Calculated properties

| crystal | method | remark | thermochemical onset at 0 K [eV] |
|---|---|---|---|
| dissociative attachment of a free electron to SiClBrI2 (gas phase, products SiClBrI⁻ and I) | B2GP-PLYP-D3(BJ)//ωB97X-D3(BJ) | not checked against measurements | -0.11 |